amorphous InGaZnO4 of low density (5.24 g/cm³), O atom (bonded to 1 In, 1 Ga and 1 Zn; 3.10 Å from the defect) at interstitial H (charge +1; as a hydroxyl; nearest metals In at 2.6 Å, In at 2.7 Å, Ga at 3.0 Å, Ga at 3.1 Å and Zn at 3.1 Å) by DFT (r2SCAN) (remark: such values missed their lab check; a learned potential made the glass) → nuclear quadrupole coupling constant C_Q of ¹⁷O 6.16 MHz, η (EFG) 0.10
amorphous SiO2 network, reaction Si-O + H2O → Si-OH + H-O of one molecule with one Si-O bond, single reaction site picked for a low TS: breaking bond 1.63 Å, first shell of attacked Si 4 O, first shell of leaving O 2 Si, angle at leaving atom 117° by transition-state theory on r²SCAN+rVV10 (remark: not checked against measurements; a learned potential made the glass; the attacked bond doesn't fully break; no tunnelling or back reaction) → decadic logarithm of the kinetic prefactor in s⁻¹ with the zero-point vibrational term at 25 °C 12.9, log10 of the reaction rate constant k in s⁻¹ at 400 °C, starting from the molecular precursor state beside the bond 5.9, log10 per-bond rate (s⁻¹, equilibrated with 1 bar of gas, 400 °C) 2.5, decadic logarithm of the kinetic prefactor in s⁻¹ with the zero-point vibrational term at 400 °C 11.8, log10 of the reaction rate constant k in s⁻¹ at 900 °C, starting from the molecular precursor state beside the bond 8.1, log10 per-bond rate (s⁻¹, equilibrated with 1 bar of gas, 900 °C) 3.8